| formula | symmetry | theory | remark | E_form [eV per atom] |
|---|---|---|---|---|
| BiHInTl | P3m1 | LDA | - | 0.09 |
| Ni₇Sn₃ | C2/m | r2SCAN | - | -0.08 |
| Ti4AlN3 | P63/mmc | BLYP | doubtful: it includes the strain energy of another functional's geometry | -1.59 |
| InNi₃Sn₃ | Cm | PET-OMat-S (machine-learned potential) | - | -0.22 |
| Au₄CoY₅ | P4/mmm | PBEsol | - | -0.70 |
| AgAlO₆Zr₂ | Pmm2 | PBEsol | - | -2.62 |
| Cu₆PbTe₈W | F4̄3m | PBEsol | - | -0.04 |
| HgSeSn₂Te₂ | Imm2 | AM05 | doubtful: it includes the strain energy of another functional's geometry | -0.23 |
| As₄B₂In₃N | Imm2 | PBEsol | - | 0.32 |
| N₄NbZr₄ | I4/m | r2SCAN | - | -1.73 |
| AlCuIrZr | P4̄3m | SCAN | doubtful: it includes the strain energy of another functional's geometry | -0.74 |
| Ir₄Ni₅Ru | P3m1 | PET-OMat-S (machine-learned potential) | - | 0.10 |